According to DFT-PBEsol, MgVN2 in R-3m has a ρ of 4.76 g/cm3, a formation energy with respect to competing phases of 27 meV per atom and an electronic density of states at the Fermi level N(E_F) of 0.57 per eV per atom.

At the DFT-r2SCAN level, Nb2V3Si in P63/mmc shows a ρ of 6.93 g/cm3, an E_coh per atom of 5.59 eV atom⁻¹ and an electronic density of states at the Fermi level N(E_F) of 0.82 per eV per atom.

At the DFT-r2SCAN level, HgSiF6 in R-3 shows a ρ of 5.71 g/cm3, a formation energy with respect to competing phases of -21 meV per atom and an E_coh per atom of 4.04 eV atom⁻¹.

According to DFT-r2SCAN, Li3CaLaAu2Te2 in P4/nmm has a ρ of 6.83 g/cm3, an E_coh per atom of 3.50 eV atom⁻¹ and an electronic density of states at the Fermi level N(E_F) of 0.387 per eV per atom.

At the r²SCAN+rVV10 level, Cu3Au3Ta2Te8 in R3m shows a ρ of 8.09 g/cm3, a formation energy with respect to competing phases of 8 meV per atom and an E_coh per atom of 4.03 eV atom⁻¹.

According to r²SCAN+rVV10, LuTe3 in Cmcm has a ρ of 7.96 g/cm3, a formation energy with respect to competing phases of 30 meV per atom, an E_coh per atom of 3.96 eV atom⁻¹ and an electronic density of states at the Fermi level N(E_F) of 0.20 per eV per atom.

According to DFT-r2SCAN, Hf3Pd in Cmcm has a ρ of 13.02 g/cm3, a formation energy with respect to competing phases of 59 meV per atom, an E_coh per atom of 6.12 eV atom⁻¹ and an electronic density of states at the Fermi level N(E_F) of 0.91 per eV per atom.

According to r²SCAN+rVV10, Na2CuAsS4 in Pc has a ρ of 3.01 g/cm3, a formation energy with respect to competing phases of 48 meV per atom and an E_coh per atom of 3.40 eV atom⁻¹.

According to DFT-r2SCAN, Ra3SiO in Pnma has a ρ of 7.02 g/cm3, a formation energy with respect to competing phases of 32 meV per atom and an E_coh per atom of 3.58 eV atom⁻¹.

At the DFT-r2SCAN level, Cu2CdSiTeSe3 in Cm shows a ρ of 5.53 g/cm3, a formation energy with respect to competing phases of 21 meV per atom and an E_coh per atom of 3.32 eV atom⁻¹.

At the DFT-r2SCAN level, Pd2Cu11Zn7 in P4/mmm shows a ρ of 9.11 g/cm3, an E_coh per atom of 3.23 eV atom⁻¹ and an electronic density of states at the Fermi level N(E_F) of 0.255 per eV per atom.

According to DFT-r2SCAN, Co3B in Pnma has a ρ of 8.43 g/cm3, a formation energy with respect to competing phases of 39 meV per atom, an E_coh per atom of 5.20 eV atom⁻¹ and an electronic density of states at the Fermi level N(E_F) of 0.78 per eV per atom. Experiment gives it a density of 8.13 g/cm³ (orthorhombic).

According to DFT-r2SCAN, ThCr2Si2-type TlCo2S2 in I4/mmm has a ρ of 6.81 g/cm3, a formation energy with respect to competing phases of 54 meV per atom, an E_coh per atom of 3.87 eV atom⁻¹ and an electronic density of states at the Fermi level N(E_F) of 0.39 per eV per atom.

According to r²SCAN+rVV10, Hg3Te2I2 in I213 has a ρ of 7.37 g/cm3, a formation energy with respect to competing phases of -46 meV per atom and an E_coh per atom of 1.71 eV atom⁻¹. Experiment gives Hg3Te2I2 (phase not stated) a density of 7.08 g/cm³ (powder).

According to DFT-r2SCAN, HfSiO4 in I41/amd has a ρ of 6.95 g/cm3, a formation energy with respect to competing phases of -40 meV per atom and an E_coh per atom of 7.18 eV atom⁻¹. Experiment gives it a density of 7 g/cm³ (hafnon, zircon type).

At the r²SCAN+rVV10 level, Cs2SnTe3 in Pbca shows a ρ of 4.49 g/cm3, a formation energy with respect to competing phases of 21 meV per atom and an E_coh per atom of 2.95 eV atom⁻¹.